Relaxed structures from a DFT study of interstitial H near the interface of amorphous Al2O3 on monolayer MoS2

They can include metastable forms and reference structures, such as a clean host or a free molecule. Learned potentials proposed many of the starting structures, and made any amorphous part.

A periodic cell (Al120H17Mo32O188S64, charge +1), relaxed in HSE06+D3(BJ):
421
Lattice="12.6898 10.9897 0 -12.6898 10.9897 0 0 0 19.6064" pbc="T T T"
S 0.433 7.177 1.538
S 0.405 1.696 1.629
S -4.333 4.43 1.559
S -1.153 4.431 1.555
S 2.011 4.43 1.577
S -5.918 7.177 1.568
S -2.754 7.188 1.555
S 3.618 7.167 1.559
S 6.773 7.174 1.584
S -10.66 9.918 1.587
S -7.495 9.924 1.568
S -4.333 9.928 1.566
S -1.186 9.929 1.565
S 2.035 9.92 1.562
S 5.202 9.922 1.559
S 8.36 9.923 1.574
S -9.082 12.675 1.569
S -5.916 12.676 1.57
S -2.748 12.677 1.571
S 0.408 12.693 1.614
S 3.611 12.679 1.557
S 6.775 12.675 1.563
S 9.944 12.671 1.573
S -7.5 15.417 1.575
S -4.331 15.42 1.574
S -1.153 15.424 1.567
S 2.008 15.421 1.583
S 5.187 15.419 1.563
S -2.753 18.175 1.576
S 0.428 18.168 1.558
S 3.611 18.16 1.562
S -1.187 20.914 1.588
Mo -2.742 3.526 3.099
Mo 0.423 3.537 3.127
Mo 3.601 3.514 3.111
Mo -4.329 6.26 3.096
Mo -1.156 6.27 3.079
Mo 2.018 6.27 3.092
Mo 5.185 6.253 3.117
Mo -9.072 8.995 3.105
Mo -5.91 9.011 3.107
Mo -2.75 9.014 3.107
Mo 0.415 9.005 3.075
Mo 3.62 8.996 3.092
Mo 6.776 9.014 3.113
Mo 9.937 9.012 3.126
Mo -10.668 11.765 3.109
Mo -7.501 11.757 3.107
Mo -4.333 11.757 3.107
Mo -1.169 11.751 3.111
Mo 2.022 11.763 3.091
Mo 5.188 11.755 3.097
Mo 8.353 11.757 3.106
Mo 11.52 11.751 3.125
Mo -5.917 14.503 3.114
Mo -2.739 14.511 3.109
Mo 0.426 14.524 3.131
Mo 3.603 14.504 3.106
Mo 6.772 14.505 3.104
Mo -4.329 17.247 3.114
Mo 5.188 17.244 3.107
Mo -1.156 17.257 3.099
Mo 2.018 17.258 3.101
Mo 0.413 19.994 3.101
S -4.327 4.432 4.641
S -1.166 4.468 4.626
S 2.019 4.453 4.647
S -5.911 7.175 4.641
S -2.736 7.178 4.627
S 0.427 7.185 4.621
S 3.598 7.177 4.643
S -10.678 9.908 4.606
S -7.496 9.924 4.646
S -1.153 9.918 4.638
S 2.008 9.905 4.58
S 5.185 9.928 4.642
S -9.083 12.67 4.64
S -2.745 12.676 4.642
S 0.43 12.669 4.644
S 3.604 12.665 4.627
S 6.768 12.674 4.643
S 9.936 12.688 4.637
S -1.161 15.446 4.639
S 2.024 15.438 4.649
S 5.188 15.413 4.646
S -2.741 18.164 4.649
S 0.43 18.168 4.64
S 3.606 18.159 4.647
S 0.428 1.692 4.654
S 6.773 7.177 4.652
S -4.328 9.927 4.651
S 8.352 9.933 4.66
S -5.917 12.669 4.65
S -7.505 15.412 4.655
S -4.326 15.414 4.654
S -1.157 20.91 4.657
H 1.905 10.659 6.528
H -10.705 10.671 6.603
H -4.373 6.994 6.765
H -4.327 17.94 6.884
H 9.043 12.944 7.026
H -3.568 13.303 7.235
O -1.285 3.494 7.332
H 3.148 13.37 7.268
O 2.186 13.676 7.314
O 2.265 2.658 7.386
O 2.177 10.93 7.413
H -9.458 13.351 7.352
O -1.43 14.626 7.393
O -10.4 10.932 7.48
O -1.054 6.56 7.688
O -4.185 6.889 7.705
O -2.173 9.13 7.65
O 10.547 9.243 7.678
O 4.673 13.074 7.713
O -0.316 0.669 7.833
O 0.688 8.9 7.839
O 9.435 12.633 7.843
O -7.941 13.084 7.827
O -1.094 17.673 7.787
O -4.176 17.948 7.837
O -0.423 11.678 7.865
O -3.218 12.763 7.946
O 0.768 19.917 7.864
O 6.591 15.585 8.001
O 3.864 4.82 8.129
Al -0.68 4.877 8.12
O 1.071 5.35 8.063
O 3.812 15.821 8.079
O 1.012 16.39 8.053
Al -1.463 2.013 8.152
Al -2.47 7.537 8.183
Al -0.753 9.9 8.219
Al 1.271 12.341 8.157
O -6.014 15.605 8.158
Al -0.754 15.976 8.173
Al -0.663 20.902 8.221
Al 1.354 1.345 8.256
Al 0.73 7.15 8.291
O 2.689 7.594 8.329
O 4.475 9.956 8.273
Al -1.393 13.154 8.288
Al 0.761 18.181 8.319
O 2.734 18.601 8.334
Al -2.486 18.673 8.271
Al 2.422 9.401 8.428
Al 5.201 14.625 8.362
Al 2.153 15.103 8.425
Al 2.214 4.086 8.488
Al -10.152 9.411 8.48
O -8.112 9.952 8.457
Al -7.424 14.645 8.468
Al -5.584 6.096 8.6
O -7.073 7.181 8.572
O 5.583 7.153 8.552
Al 5.091 11.64 8.614
Al 7.105 6.154 8.723
Al -7.497 11.659 8.737
Al 3.928 6.443 8.793
Al 3.965 17.438 8.755
O 6.77 12.1 9.092
O 0.382 13.806 9.126
O 0.528 2.778 9.247
Al 5.414 8.783 9.204
O -5.842 12.163 9.196
Al -7.144 8.767 9.373
Al 8.51 12.406 9.357
Al -4.122 12.497 9.461
O 2.263 12.171 9.594
O -10.3 12.127 9.686
O -1.113 4.803 9.848
O -1.809 1.894 9.912
O -2.603 7.196 9.885
O -1.212 15.959 9.911
O 0.198 7.316 9.992
O 6.767 9.425 10.04
O -0.74 9.918 10.004
O 0.255 18.341 10.029
O -2.614 18.484 10.018
O -0.637 20.897 10.007
O 9.316 11.028 10.15
O -1.86 13.034 10.058
O 5.192 14.367 10.149
O 2.535 14.796 10.115
O 2.651 3.813 10.176
O -10.5 9.693 10.244
O 2.035 9.72 10.169
O -3.325 11.095 10.17
O -5.111 6.208 10.3
O -5.797 9.42 10.254
O -7.431 14.422 10.264
O 4.729 11.532 10.411
O -7.801 11.583 10.542
O 3.729 17.15 10.507
O -5.118 17.339 10.455
O 3.748 6.176 10.558
Al 1.489 13.423 10.587
O 8.012 13.58 10.584
Al 1.676 2.43 10.667
Al -0.861 3.234 10.65
Al -1.178 6.378 10.728
O 4.48 8.646 10.682
O -4.665 13.665 10.708
Al -1.489 11.318 10.814
Al 11.226 11.255 10.811
Al 6.174 12.921 10.803
Al -1.046 14.434 10.78
Al -1.184 17.55 10.807
O -8.004 8.578 10.894
Al 0.521 8.862 10.879
Al 8.046 10.183 10.936
Al 2.956 11.19 10.886
Al -6.461 12.967 10.9
Al 0.649 19.869 10.902
Al -9.529 11.166 10.964
Al -4.428 10.139 11.096
Al 3.957 15.423 11.061
Al 4.018 4.48 11.15
Al -3.755 7.144 11.315
O 0.129 0.929 11.407
O 0.154 11.919 11.352
Al -3.785 18.32 11.395
Al 5.387 10.072 11.51
Al 3.408 7.608 11.609
Al 3.489 18.531 11.629
Al -7.021 9.987 11.739
O 0.529 3.243 11.846
Al -5.856 5.592 11.759
O -3.515 8.84 11.831
O 6.903 11.243 11.818
O 0.413 14.277 11.81
Al -5.856 16.716 11.915
O -2.1 3.499 11.994
O -5.594 11.214 12.027
Al 8.871 14.095 12.006
O -2.453 6.203 12.081
O 1.741 7.944 12.094
O 8.652 9.003 12.078
O 2.532 12.705 12.063
Al -3.879 14.216 12.139
O -2.202 14.718 12.143
O 1.837 18.917 12.12
O -0.118 5.687 12.232
O -10.055 12.674 12.156
O -2.481 17.402 12.163
O -0.647 8.432 12.31
O 3.732 10.369 12.314
O 5.31 15.933 12.252
O -0.147 16.73 12.268
O -0.531 19.396 12.321
O 5.352 5.001 12.384
O -8.74 10.36 12.413
O 10.691 10.727 12.493
O -2.09 10.862 12.487
O 5.838 13.261 12.559
O 2.869 15.346 12.595
O 7.716 15.271 12.623
O 2.917 4.368 12.665
O -4.95 6.764 12.725
O -6.743 13.351 12.669
O -4.889 15.492 12.814
Al 0.786 1.545 12.901
O 7.671 6.982 12.923
O 5.933 9.069 12.859
Al 0.749 12.519 12.877
Al -2.131 9.141 13.04
Al 1.024 4.439 13.093
Al -1.723 4.912 13.05
Al 0.452 7.166 13.092
O 8.865 12.715 13.083
Al 1.001 15.407 13.082
Al 0.581 18.131 13.125
O -6.441 9.052 13.173
Al -1.717 16.12 13.151
O 4.021 7.162 13.267
O -3.851 12.892 13.264
O 4.066 18.102 13.305
Al -1.76 20.161 13.319
Al 7.115 12.176 13.477
Al 3.198 13.658 13.538
Al -5.581 12.276 13.647
Al 6.096 14.747 13.618
Al 7.551 8.935 13.659
O 1.388 11.013 13.748
Al 10.348 11.989 13.655
Al -2.378 12.057 13.71
Al -9.464 13.728 13.665
Al 3.113 10.747 13.847
O -11.219 11.022 13.773
Al -6.621 14.85 13.789
Al -9.486 10.832 13.862
Al 3.422 5.632 14.006
O -0.699 12.553 14.043
Al 3.457 16.534 13.955
O -0.657 1.502 14.073
O 1.491 2.85 14.149
Al -4.566 5.665 14.055
O 1.577 5.885 14.113
Al -7.73 8.391 14.135
O 1.466 13.839 14.089
O 1.616 16.846 14.096
O -3.041 4.729 14.248
Al 4.971 8.374 14.153
Al -4.578 16.859 14.217
O -0.492 4.324 14.287
O -0.507 15.358 14.323
O 9.676 8.47 14.436
O -3.274 8.654 14.441
O 4.35 14.808 14.416
O 7.258 10.685 14.496
O -2.935 16.241 14.502
O 4.328 3.938 14.582
O -0.626 7.112 14.621
O 3.722 12.235 14.555
O -8.886 12.287 14.638
Al -5.18 9.163 14.719
O 6.928 13.51 14.7
O -0.515 18.094 14.664
O -1.04 9.734 14.825
O -5.733 10.932 14.814
O 6.576 16.153 14.757
O -0.847 20.687 14.837
O -8.974 9.493 14.908
O 3.74 9.465 14.939
O -5.817 13.639 14.879
O -6.062 16.269 14.904
O 6.49 8.149 15.026
Al 0.233 10.903 15.049
Al -12.339 10.935 15.095
O 9.872 11.295 15.157
O -2.93 11.42 15.2
Al -0.068 13.791 15.345
Al -0.086 2.795 15.357
O -6.61 8.227 15.46
Al 0.019 5.6 15.639
O 3.745 6.044 15.738
O -4.207 6.484 15.67
Al -2.569 7.083 15.728
Al 0.133 16.581 15.686
Al -2.422 18.028 15.656
O 3.704 16.785 15.757
Al -0.169 8.318 15.942
Al -2.773 4.286 15.967
O 1.111 9.574 16.041
Al 10.14 9.71 16.029
Al -2.661 9.776 15.979
O -4.234 17.721 15.982
Al -0.027 19.288 16.014
Al -2.678 15.353 16.138
O -1.869 2.76 16.158
O 0.483 12.242 16.212
O -1.88 13.793 16.205
Al 4.464 15.239 16.179
O 1.218 20.575 16.164
O 0.563 1.267 16.254
Al 4.107 12.341 16.297
Al 4.268 4.448 16.441
O -1.701 5.621 16.362
O -4.431 9.618 16.416
Al 7.169 10.887 16.362
Al -8.564 12.391 16.386
O 0.743 15.044 16.449
O 0.655 4.075 16.48
Al -5.571 5.405 16.536
Al -9.739 9.486 16.488
Al 2.822 9.481 16.486
Al 7.061 13.629 16.462
O -1.56 16.641 16.519
O 0.891 6.905 16.602
Al 7.302 8.182 16.598
O 8.46 9.516 16.601
O 5.79 12.136 16.618
Al 9.912 12.306 16.602
Al -5.699 13.701 16.635
Al -5.549 16.36 16.623
O 1.071 17.931 16.6
O -4.333 4.031 16.708
O -1.805 8.319 16.715
Al -5.594 10.988 16.651
Al -2.828 12.361 16.67
O -1.67 19.273 16.722
O 3.353 2.919 16.791
O 3.406 13.92 16.755
O -4.296 15.101 16.795
O -6.926 12.298 16.922
Al 2.612 6.67 17.022
O 8.205 12.315 16.962
O 5.946 14.946 16.972
Al -7.047 8.019 17.142
O 2.989 11.169 17.098
O -6.807 15.137 17.112
Al 2.747 17.538 17.075
O -9.626 11.146 17.182
O -4.512 12.425 17.16
O -8.979 8.087 17.272
O 6.251 9.546 17.307
O -2.091 10.959 17.436
O 10.709 10.951 17.402
O 3.25 8.196 17.497
Al 1.968 3.724 17.553
O -6.35 6.556 17.598
O 6.686 6.802 17.633
H 5.339 9.495 17.59
Al 1.374 11.76 17.628
Al 2.049 14.747 17.576
O -6.708 9.734 17.674
Al -11.264 11.741 17.678
O 2.921 5.139 17.866
H -1.324 10.808 18.016
H 11.438 10.823 18.033
H 5.93 6.868 18.216
O 2.719 16.205 18.154
H -7.174 10.117 18.421
O 1.57 13.312 18.527
O 1.559 2.325 18.573
O -12.288 10.767 18.644
O 0.376 10.765 18.606
H 0.693 10.022 19.115
H 0.692 21.108 19.282
H 1.015 2.321 19.379
H 1.065 13.322 19.357

A periodic cell (Al120H17Mo32O188S64, net moment 1 μB), relaxed in HSE06+D3(BJ):
421
Lattice="12.6898 10.9897 0 -12.6898 10.9897 0 0 0 19.6064" pbc="T T T"
H -6.704 16.128 0.302
S 5.227 4.624 1.33
S -4.409 4.544 1.549
S -5.995 7.282 1.548
S -2.83 7.296 1.542
S 0.347 7.291 1.523
S 3.513 7.3 1.508
S 6.727 7.33 1.52
S -7.575 10.023 1.535
S -4.405 10.027 1.531
S 5.125 10.05 1.534
S 8.296 10.053 1.548
S -5.991 12.765 1.498
S -2.807 12.785 1.53
S 3.536 12.796 1.549
S 6.702 12.795 1.549
S -4.36 15.548 1.501
S -1.206 15.538 1.539
S -2.807 18.302 1.534
S 0.364 18.279 1.537
S 3.534 18.266 1.547
S 0.329 1.815 1.623
S -1.233 4.542 1.552
S 1.921 4.526 1.581
S -10.736 10.025 1.568
S -1.261 10.039 1.551
S 1.956 10.04 1.554
S 11.434 10.045 1.568
S -9.174 12.791 1.552
S 0.337 12.807 1.606
S 9.872 12.791 1.564
S 1.936 15.53 1.575
S 5.11 15.531 1.552
Mo 5.126 6.388 3.013
Mo -5.972 14.627 2.996
Mo -2.822 3.642 3.095
Mo 3.469 3.592 3.149
Mo 0.332 3.651 3.134
Mo -4.408 6.374 3.083
Mo -1.236 6.383 3.071
Mo 1.941 6.385 3.061
Mo -9.148 9.104 3.085
Mo -5.987 9.121 3.078
Mo -2.827 9.127 3.088
Mo 0.337 9.12 3.064
Mo 3.545 9.112 3.064
Mo 6.709 9.134 3.076
Mo 9.867 9.128 3.098
Mo -10.747 11.864 3.096
Mo -7.573 11.869 3.055
Mo -4.409 11.871 3.052
Mo -1.243 11.864 3.092
Mo 1.949 11.879 3.083
Mo 5.116 11.873 3.082
Mo 8.28 11.874 3.091
Mo 11.445 11.864 3.115
Mo -2.807 14.628 3.062
Mo 0.352 14.635 3.121
Mo 3.528 14.617 3.099
Mo 6.696 14.62 3.093
Mo -4.395 17.37 3.054
Mo -1.227 17.37 3.07
Mo 1.944 17.367 3.089
Mo 5.113 17.357 3.092
Mo 0.338 20.102 3.082
S 5.124 4.543 4.538
S 0.353 1.795 4.648
S -4.41 4.549 4.632
S -1.256 4.586 4.63
S -5.989 7.295 4.624
S -2.816 7.296 4.615
S 0.358 7.297 4.604
S 3.547 7.276 4.585
S 6.692 7.28 4.588
S -10.756 10.01 4.587
S -7.567 10.047 4.611
S -1.234 10.033 4.622
S 1.938 10.017 4.569
S 5.116 10.035 4.615
S 8.279 10.042 4.634
S 11.456 10.028 4.639
S -4.411 10.055 4.615
S -9.151 12.746 4.634
S -5.991 12.812 4.569
S -2.837 12.798 4.597
S 0.352 12.782 4.634
S 3.535 12.777 4.618
S 6.693 12.787 4.63
S 9.858 12.799 4.629
S -4.419 15.527 4.579
S 1.948 15.546 4.645
S 5.114 15.53 4.636
S -1.25 15.561 4.614
S -2.82 18.273 4.61
S 0.351 18.277 4.62
S 3.531 18.274 4.632
S 1.921 4.58 4.659
H -10.697 10.619 6.598
H 1.992 10.613 6.594
H -4.332 6.959 6.778
H -4.325 17.933 6.776
H -3.607 12.948 7.066
H 9.072 12.918 7.058
O -1.277 3.491 7.327
H -9.464 13.297 7.332
H 3.228 13.297 7.332
O -1.277 14.482 7.325
O 2.261 2.611 7.374
O 2.263 13.599 7.371
O -10.4 10.878 7.479
O 2.293 10.874 7.474
O -1.017 6.553 7.698
O -4.156 6.872 7.721
O -2.11 9.116 7.664
O -1.019 17.544 7.697
O -4.155 17.859 7.721
O -2.111 20.107 7.666
O -0.324 0.623 7.839
O -0.321 11.611 7.839
O -7.952 13.013 7.789
O 4.737 13.012 7.788
O 0.77 8.87 7.871
O -3.209 12.62 7.873
O 9.474 12.612 7.872
O 0.769 19.86 7.87
O -6.044 15.54 8.018
O 6.642 15.541 8.014
O 3.866 4.772 8.12
Al -0.661 4.865 8.125
O 1.092 5.322 8.073
O 3.862 15.76 8.121
Al -0.663 15.857 8.123
O 1.091 16.311 8.07
Al 1.353 1.292 8.241
Al -1.42 2.014 8.172
Al -2.434 7.525 8.193
Al -0.671 9.851 8.228
Al 1.358 12.278 8.238
Al -1.41 13.008 8.178
Al -2.435 18.517 8.195
Al -0.671 20.842 8.229
Al 0.785 7.119 8.309
O 2.745 7.553 8.327
Al 0.785 18.11 8.309
O 2.743 18.543 8.328
O -8.121 9.88 8.436
O 4.57 9.879 8.439
Al -7.428 14.579 8.414
Al 5.259 14.579 8.412
Al 2.215 4.035 8.485
Al -10.165 9.353 8.484
Al 2.527 9.351 8.484
Al 2.211 15.022 8.485
Al -5.558 6.061 8.614
O -7.065 7.121 8.594
O 5.628 7.122 8.597
Al -5.556 17.051 8.616
Al -7.514 11.587 8.701
Al 5.176 11.586 8.704
Al 3.972 6.397 8.779
Al 3.969 17.385 8.779
O -5.843 12.053 9.133
O 6.846 12.05 9.134
O 0.513 2.746 9.215
O 0.514 13.734 9.21
Al -7.157 8.714 9.377
Al 5.535 8.714 9.381
Al -4.123 12.378 9.401
Al 8.567 12.375 9.404
O -10.321 12.076 9.679
O 2.371 12.073 9.677
O -1.808 1.913 9.928
O -1.1 4.806 9.854
O -2.568 7.194 9.895
O -1.8 12.904 9.934
O -1.102 15.799 9.853
O -2.569 18.187 9.898
O 0.25 7.292 10.009
O -0.645 9.891 10.012
O 0.249 18.282 10.008
O -0.646 20.882 10.013
O 2.646 3.739 10.167
O -5.795 9.338 10.245
O -10.515 9.635 10.246
O 2.177 9.633 10.247
O -3.31 11.014 10.165
O 9.378 11.011 10.168
O -7.416 14.363 10.204
O 5.272 14.362 10.202
O 2.643 14.725 10.167
O -5.077 6.177 10.314
O 6.897 9.335 10.252
O -5.076 17.168 10.316
O 3.719 6.144 10.535
O -7.814 11.517 10.508
O 4.876 11.518 10.51
O 3.717 17.132 10.533
O 8.044 13.548 10.634
O -4.644 13.551 10.633
Al 1.629 2.367 10.659
Al -0.885 3.25 10.675
Al -1.145 6.378 10.748
Al 1.626 13.352 10.658
Al -0.889 14.248 10.68
Al -1.146 17.371 10.749
Al -1.451 11.265 10.81
Al 11.234 11.264 10.81
O -8.03 8.553 10.895
O 4.662 8.553 10.9
Al 0.593 8.827 10.908
Al -6.459 12.898 10.858
Al 6.228 12.899 10.858
Al 0.593 19.816 10.908
Al -9.545 11.115 10.953
Al 3.146 11.114 10.955
Al 4.013 4.432 11.113
Al -4.443 10.086 11.081
Al 8.248 10.085 11.089
Al 4.011 15.421 11.112
Al -3.736 7.125 11.313
Al -3.736 18.118 11.317
O 0.155 0.936 11.386
O 0.164 11.917 11.388
Al 3.435 7.542 11.64
Al 3.435 18.53 11.638
Al -7.041 9.945 11.737
Al 5.65 9.941 11.745
O 0.515 3.24 11.838
Al -5.833 5.595 11.784
O -3.507 8.817 11.831
O 9.186 8.817 11.84
O 0.513 14.227 11.837
Al -5.833 16.585 11.785
O -2.11 3.516 12.021
O -5.61 11.157 11.988
O 7.08 11.152 11.995
O -2.113 14.51 12.024
O -2.431 6.213 12.096
O 1.775 7.913 12.133
O -10.065 12.643 12.149
O 2.626 12.642 12.149
Al -3.826 14.101 12.06
Al 8.864 14.099 12.059
O -2.432 17.204 12.097
O 1.775 18.902 12.131
O -0.106 5.687 12.246
O -0.108 16.675 12.244
O 5.338 4.953 12.289
O -0.618 8.41 12.315
O 5.338 15.942 12.286
O -0.617 19.398 12.315
O -8.763 10.337 12.422
O 3.929 10.336 12.425
O -2.031 10.818 12.491
O 10.658 10.818 12.492
O 2.892 4.368 12.641
O -6.785 13.258 12.616
O 5.904 13.257 12.616
O 2.89 15.357 12.64
O -4.959 4.302 12.671
O -4.927 6.778 12.732
O 7.761 6.779 12.736
O -4.96 15.293 12.675
Al 0.765 1.538 12.912
Al 0.769 12.524 12.913
Al -2.124 9.101 13.007
Al -2.118 20.093 13.017
Al 1.02 4.424 13.093
Al -1.72 4.922 13.079
Al 0.474 7.154 13.122
Al 1.019 15.412 13.092
Al -1.721 15.916 13.082
Al 0.475 18.142 13.121
O -6.46 9.018 13.172
O 6.229 9.014 13.182
O -3.84 12.782 13.194
O 8.849 12.781 13.194
O 4.026 7.124 13.319
O 4.026 18.114 13.316
Al -5.577 12.23 13.604
Al 7.112 12.228 13.605
Al -9.475 13.689 13.615
Al 3.216 13.689 13.616
Al -2.345 12.028 13.698
Al 10.344 12.029 13.699
Al -6.583 14.79 13.676
Al 6.108 14.79 13.676
O -11.265 11.019 13.78
O 1.429 11.017 13.786
Al -9.53 10.827 13.863
Al 3.164 10.826 13.867
Al 3.404 5.583 14.003
Al 3.404 16.574 14.003
O -0.671 1.543 14.079
O 1.49 2.85 14.133
Al -4.552 5.706 14.088
O 1.575 5.871 14.13
Al -7.762 8.402 14.146
O -0.67 12.532 14.078
O 1.49 13.84 14.132
Al -4.555 16.697 14.09
O 1.573 16.861 14.127
Al 4.929 8.396 14.155
O -0.488 4.339 14.3
O -3.026 4.78 14.292
O -0.49 15.328 14.299
O -3.027 15.777 14.297
O -3.201 8.643 14.448
O 4.361 3.867 14.471
O 9.486 8.638 14.453
O 4.36 14.859 14.47
O -0.58 7.143 14.654
Al -5.183 9.139 14.734
Al 7.507 9.136 14.739
O -8.936 12.28 14.653
O 3.756 12.28 14.655
O -0.584 18.13 14.651
O -5.719 10.899 14.782
O 6.971 10.895 14.785
O -5.789 13.596 14.807
O 6.901 13.593 14.807
O -6.108 16.224 14.795
O 6.585 16.224 14.789
O -9.01 9.499 14.918
O 3.684 9.497 14.924
O -0.956 9.748 14.912
O -0.961 20.735 14.901
Al -12.411 10.94 15.092
Al 0.282 10.941 15.097
O -2.893 11.412 15.199
O 9.797 11.411 15.2
Al -0.08 2.824 15.376
Al -0.081 13.814 15.374
O -6.643 8.241 15.473
O 6.049 8.227 15.484
Al 0.077 5.635 15.649
Al 0.074 16.625 15.649
O -4.189 6.551 15.691
Al -2.53 7.118 15.731
O -4.196 17.542 15.699
Al -2.533 18.108 15.73
O 3.665 5.847 15.797
O 3.66 16.836 15.797
Al -2.754 4.338 16.016
Al -0.131 8.371 15.977
Al -2.634 9.787 16.001
Al 10.054 9.787 16.003
Al -2.755 15.328 16.019
Al -0.133 19.359 15.973
O 0.524 1.287 16.246
O -1.867 2.808 16.217
Al 4.454 4.318 16.228
O 1.172 9.617 16.188
O 0.526 12.279 16.247
O -1.87 13.798 16.217
Al 4.456 15.311 16.228
O 1.169 20.605 16.174
O -1.657 5.662 16.381
O -4.421 9.616 16.4
O 8.267 9.613 16.405
Al -8.584 12.415 16.399
Al 4.109 12.419 16.401
O -1.66 16.653 16.384
O 0.702 4.11 16.465
Al -9.793 9.52 16.491
Al 2.902 9.521 16.497
O 0.697 15.098 16.463
Al -5.564 5.497 16.567
O 0.989 6.993 16.599
Al -5.596 11.002 16.619
Al 7.095 11.002 16.621
Al -5.64 13.732 16.567
Al 7.053 13.733 16.567
Al -5.563 16.489 16.567
O 0.986 17.984 16.595
Al -2.817 12.373 16.663
Al 9.875 12.373 16.664
O -1.776 19.326 16.748
O 3.388 3.005 16.808
O -4.324 4.121 16.762
O -1.776 8.335 16.75
O 3.388 13.997 16.806
O -4.327 15.112 16.767
O -6.929 12.295 16.865
O 5.763 12.29 16.868
O -6.753 15.068 17.044
O 5.939 15.065 17.032
Al 2.66 6.605 17.086
O -4.506 12.42 17.123
O 8.186 12.419 17.124
Al 2.657 17.596 17.087
Al -7.092 8.066 17.16
Al 5.599 8.062 17.17
O -9.663 11.183 17.191
O 3.031 11.184 17.195
O -9.03 8.131 17.292
O 3.664 8.128 17.297
O -2.104 10.976 17.465
O 10.589 10.974 17.463
Al 2 3.819 17.597
O -6.339 6.64 17.639
Al 1.999 14.81 17.593
O 6.344 6.628 17.665
O -6.71 9.77 17.673
O 5.982 9.764 17.681
Al -11.307 11.78 17.671
Al 1.385 11.78 17.67
H 11.363 10.842 18.037
H -1.326 10.851 18.035
O 2.656 5.284 18.184
O 2.638 16.277 18.186
H -7.198 10.193 18.383
H 5.494 10.19 18.388
O 1.556 2.365 18.548
O 1.56 13.355 18.546
O -12.346 10.835 18.655
O 0.343 10.847 18.666
H 0.599 10.067 19.15
H 0.621 21.095 19.204
H 1.022 2.378 19.359
H 1.019 13.37 19.351
